DFT results

- an O vacancy with added H near the interface of amorphous HfO2 on amorphous InGaZn4O7, 0.2 Å into the amorphous HfO2 from interface 1: r2SCAN meta-GGA (remark: one site in one model; the defect moves or rebonds away from this site; a lower structure may be missing; the passivant doesn't stay bonded at the defect; includes a wider rearrangement of the stack; not checked against measurements) binding energy (positive if bound) relative to interstitial H 4.7 Å into the amorphous HfO2, Fermi level at the VBM of amorphous InGaZn4O7 -1.13 eV, binding energy (positive if bound) relative to interstitial H 4.7 Å into the amorphous HfO2, Fermi level at mid-gap of amorphous InGaZn4O7 -1.13 eV, binding energy relative to interstitial H 4.7 Å into amorphous HfO2, bound positive, Fermi level at the amorphous InGaZn4O7 conduction band edge -1.13 eV